Simulation summary

melt-quenched amorphous InGaZnO4 (quench rate 270 K/ps), O atom (bonded to 1 In and 2 Ga; 2.93 Å from the defect) at interstitial H (charge -1; as H on metal; nearest metals In at 1.7 Å, Zn at 3.0 Å, Ga at 3.2 Å, Zn at 3.4 Å and Zn at 3.5 Å) by r2SCAN (remark: such values missed their lab check; a learned potential made the glass; usually not the lowest form at this charge) -> ¹⁷O quadrupolar coupling constant C_Q 3.85 MHz, EFG asymmetry parameter η 0.33